DFT results

InSbSe3 (Immm) / LAK / average DOS within approximately ±0.2 eV of the Fermi level 0.327 states/eV per atom
Pb4ZnSnTe6 (P-3m1) / DFT (PBE) / theoretical density 7.465 g/cm³ / nearest-neighbor distance averaged over all atoms 3.176 Å / cell parameter a 4.525 Å / lattice constant c 22.31 Å / mean bond length between the Zn site and its 6 nearest neighbours 3.010 Å
Re2CoB2 (P4/mbm) / DFT (r2SCAN) / E_f -0.2 eV atom⁻¹
SrPbTi2O6 (Pmm2), on the lattice of SrPbZr2O6 / DFT (PBE) / calculated smallest valence-to-conduction band gap at the same k-point 1.905 eV
CuSnO3 (copper(II) stannate) (R32) / MACE-MPA-0 (machine-learned potential) / average volume per atom 12 Å³ per atom
YScInN3 (P3m1), +4.5% shear strain between [11-20] and [1-100] / DFT (PBE) (remark: without LO-TO splitting) / highest Γ-point phonon frequency 576 cm^-1
PdNi2 (Immm) / DFT (PBEsol) / magnetization M 0.6 μB/atom
Cr2Si (P-3m1), -2.4% biaxial strain parallel to (11-20) / DFT (PBEsol) (remark: doubtful) / average DOS within approximately ±0.2 eV of the Fermi level 0.944 states/eV per atom / spin polarisation near the Fermi level -21.50 % / largest on-site spin moment 1.085 Bohr magnetons
Sc2Se2Te, freestanding sheet / GLLB-SC / effective mass of electrons 0.55 mₑ
alpha-quartz silicon dioxide (P3121) / DFT (PBEsol) (remark: doubtful) / E_f -2.9 eV atom⁻¹ [lab value: formation enthalpy -910.9 kJ/mol (low quartz (α-quartz), 298 K)]
In3Al2BN6 (P31m) / DFT (PBE) (remark: without LO-TO splitting) / highest Γ-point phonon frequency 893 cm^-1
ordered Hf0.25Zr0.75O2 (P-4m2), under uniaxial strain of -2% in the [110] direction / revPBE / calculated energy gap 4.2 eV
Ta2WMo2C5 (P3m1) / TPSS / average DOS within approximately ±0.2 eV of the Fermi level 0.403 states/eV per atom
TiWSi4 (F222) / PET-MAD-S 1.6 (machine-learned potential) / lowest Γ-point phonon frequency excluding acoustic modes (imaginary reported as negative) 180.5 cm^-1
ZrTiInN (P-6m2), -1.5% biaxial strain in the (0001) plane / DFT (PBE) / strain along the (0001) plane normal 1.121 %
ordered InTe0.25Se0.25S0.5 (P3m1), P3m1 ordering, 0% unlike pairs / PBE+D3(BJ) / configurational energy relative to the ordered P3m1 structure containing 25% unlike pairs -1.633 meV atom⁻¹